First-principles data

* NiInGaO4 (nickel indium gallium oxide) (space group Imma, No. 74): r2SCAN+U shear modulus 77.5 GPa, Young's modulus 205 GPa, transverse contraction ratio 0.32, ρ_calc 6.50 g/cc, hydrostatic bulk modulus 189 GPa, A_U 0.12
* HfZr2N (hafnium zirconium nitride) (space group Immm, No. 71): r2SCAN shear modulus 60.5 GPa, Young's modulus 160 GPa, transverse contraction ratio 0.32, ρ_calc 8.59 g/cc, hydrostatic bulk modulus 146 GPa, A_U 3.6
* NiCu4Au intermetallic (space group C2/m, No. 12): r2SCAN shear modulus 50.4 GPa, Young's modulus 138 GPa, transverse contraction ratio 0.37, ρ_calc 11.5 g/cc, hydrostatic bulk modulus 170 GPa, A_U 1.6
* Y3Pd4P4 (space group Immm): r2SCAN shear modulus 33.0 GPa, Young's modulus 89.4 GPa, transverse contraction ratio 0.36, ρ_calc 7.09 g/cc, hydrostatic bulk modulus 76.5 GPa, A_U 23
* TbRe2 (space group P63/mmc): r2SCAN shear modulus 47.7 GPa, Young's modulus 133 GPa, transverse contraction ratio 0.40, ρ_calc 15.8 g/cc, hydrostatic bulk modulus 214 GPa, A_U 0.68
* Heusler Co2HfSn (space group Fm-3m): r2SCAN shear modulus 93.0 GPa, Young's modulus 236 GPa, transverse contraction ratio 0.27, ρ_calc 11.5 g/cc, hydrostatic bulk modulus 171 GPa, A_U 0.23 [experimental value: density = 11.56 g/cm³ (AlCu2Mn type, X-ray density)]
* CsCl-type InPd: r2SCAN shear modulus 35.1 GPa, Young's modulus 96.8 GPa, transverse contraction ratio 0.38, ρ_calc 10.5 g/cc, hydrostatic bulk modulus 134 GPa, A_U 2.1
* Mg3CoPd2In3 (space group P-62m): r2SCAN shear modulus 36.9 GPa, Young's modulus 96.3 GPa, transverse contraction ratio 0.30, ρ_calc 7.02 g/cc, hydrostatic bulk modulus 80.5 GPa, A_U 0.16
* Bi3Y8SbTe4 (space group R-3m, No. 166): r2SCAN+rVV10 shear modulus 37.1 GPa, Young's modulus 93.3 GPa, transverse contraction ratio 0.26, ρ_calc 6.85 g/cc, hydrostatic bulk modulus 64.2 GPa, A_U 1.7
* YSc2Te (yttrium scandium telluride) (space group Cmcm, No. 63): r2SCAN+rVV10 shear modulus 42.3 GPa, Young's modulus 105 GPa, transverse contraction ratio 0.24, ρ_calc 5.02 g/cc, hydrostatic bulk modulus 67.9 GPa, A_U 0.27
* ScAg2Zn9 intermetallic (space group R-3m, No. 166): r2SCAN shear modulus 46.7 GPa, Young's modulus 121 GPa, transverse contraction ratio 0.29, ρ_calc 7.69 g/cc, hydrostatic bulk modulus 96.3 GPa, A_U 0.33
* CaScBi intermetallic (space group I4/mmm, No. 139): r2SCAN+rVV10 shear modulus 31.7 GPa, Young's modulus 78.3 GPa, transverse contraction ratio 0.23, ρ_calc 5.69 g/cc, hydrostatic bulk modulus 49.0 GPa, A_U 0.20
* Ca4SiP (space group P4/mmm, No. 123): r2SCAN shear modulus 27.8 GPa, Young's modulus 68.9 GPa, transverse contraction ratio 0.24, ρ_calc 2.14 g/cc, hydrostatic bulk modulus 43.7 GPa, A_U 0.66
* PtTe (space group R-3m): r2SCAN+rVV10 shear modulus 28.8 GPa, Young's modulus 75.6 GPa, transverse contraction ratio 0.32, ρ_calc 11.7 g/cc, hydrostatic bulk modulus 60.9 GPa, A_U 1.6
* Ni4RhZn5 intermetallic (space group P4/mmm, No. 123): r2SCAN shear modulus 50.4 GPa, Young's modulus 138 GPa, transverse contraction ratio 0.37, ρ_calc 9.26 g/cc, hydrostatic bulk modulus 175 GPa, A_U 16
* CoTeO4 (space group P2_1/c, No. 14): r2SCAN+U shear modulus 89.3 GPa, Young's modulus 226 GPa, transverse contraction ratio 0.26, ρ_calc 6.18 g/cc, hydrostatic bulk modulus 155 GPa, A_U 1.3
* CuBe2GaTe4 (copper beryllium gallium telluride) (space group I-42m, No. 121): r2SCAN+rVV10 shear modulus 34.3 GPa, Young's modulus 86.4 GPa, transverse contraction ratio 0.26, ρ_calc 5.58 g/cc, hydrostatic bulk modulus 59.6 GPa, A_U 0.48
* Mn2CrS6 (manganese chromium sulfide) (space group C2/m, No. 12): r2SCAN+rVV10 shear modulus 18.0 GPa, Young's modulus 47.3 GPa, transverse contraction ratio 0.31, ρ_calc 3.58 g/cc, hydrostatic bulk modulus 35.5 GPa, A_U 6.0
* Cu2C5NH4SCl (space group Pc): r2SCAN shear modulus 10.4 GPa, Young's modulus 27.6 GPa, transverse contraction ratio 0.33, ρ_calc 2.61 g/cc, hydrostatic bulk modulus 22.8 GPa, A_U 3.5
* CaPd9Bi2 intermetallic (space group P4/mmm, No. 123): r2SCAN shear modulus 45.7 GPa, Young's modulus 123 GPa, transverse contraction ratio 0.34, ρ_calc 11.4 g/cc, hydrostatic bulk modulus 131 GPa, A_U 0.27
* SrCa5O6 (strontium calcium oxide) (space group C2/m, No. 12): r2SCAN shear modulus 76.3 GPa, Young's modulus 186 GPa, transverse contraction ratio 0.22, ρ_calc 3.70 g/cc, hydrostatic bulk modulus 112 GPa, A_U 0.01
* Y5Co2Si (space group I4/mcm): r2SCAN shear modulus 28.7 GPa, Young's modulus 74.7 GPa, transverse contraction ratio 0.30, ρ_calc 5.20 g/cc, hydrostatic bulk modulus 62.6 GPa, A_U 1.1
* PdCu5 intermetallic (space group Cmmm, No. 65): r2SCAN shear modulus 55.5 GPa, Young's modulus 150 GPa, transverse contraction ratio 0.35, ρ_calc 9.72 g/cc, hydrostatic bulk modulus 167 GPa, A_U 1.6
* Y2ZrRh2 (space group Immm): r2SCAN shear modulus 21.5 GPa, Young's modulus 60.2 GPa, transverse contraction ratio 0.40, ρ_calc 7.12 g/cc, hydrostatic bulk modulus 98.0 GPa, A_U 5.8
* Eu3Ni13B2 (europium nickel boride) (space group P6/mmm, No. 191): r2SCAN shear modulus 70.0 GPa, Young's modulus 181 GPa, transverse contraction ratio 0.29, ρ_calc 8.85 g/cc, hydrostatic bulk modulus 145 GPa, A_U 0.05
* CsSb2F7 (space group C2/c, No. 15): r2SCAN shear modulus 6.3 GPa, Young's modulus 16.6 GPa, transverse contraction ratio 0.31, ρ_calc 4.50 g/cc, hydrostatic bulk modulus 11.4 GPa, A_U 7.6
* Ti2Pd2InAl intermetallic (space group P-6m2, No. 187): r2SCAN shear modulus 46.3 GPa, Young's modulus 125 GPa, transverse contraction ratio 0.35, ρ_calc 7.59 g/cc, hydrostatic bulk modulus 133 GPa, A_U 0.93
* Ba2AuSn2 intermetallic (space group C2/m, No. 12): r2SCAN shear modulus 18.3 GPa, Young's modulus 46.9 GPa, transverse contraction ratio 0.28, ρ_calc 6.76 g/cc, hydrostatic bulk modulus 34.6 GPa, A_U 0.57
* Mn2Pt9In intermetallic (space group P4/mmm, No. 123): r2SCAN shear modulus 76.8 GPa, Young's modulus 207 GPa, transverse contraction ratio 0.35, ρ_calc 17.8 g/cc, hydrostatic bulk modulus 223 GPa, A_U 0.30
* TbMgNi intermetallic (space group Cmcm, No. 63): r2SCAN shear modulus 28.2 GPa, Young's modulus 73.0 GPa, transverse contraction ratio 0.30, ρ_calc 6.33 g/cc, hydrostatic bulk modulus 59.1 GPa, A_U 1.4
* BaSr4Ca intermetallic (space group C2/m, No. 12): r2SCAN shear modulus 6.3 GPa, Young's modulus 16.1 GPa, transverse contraction ratio 0.27, ρ_calc 2.59 g/cc, hydrostatic bulk modulus 11.9 GPa, A_U 5.8
* Mg4Rh3Cu intermetallic (space group I4/mmm, No. 139): r2SCAN shear modulus 58.8 GPa, Young's modulus 151 GPa, transverse contraction ratio 0.28, ρ_calc 6.60 g/cc, hydrostatic bulk modulus 114 GPa, A_U 0.56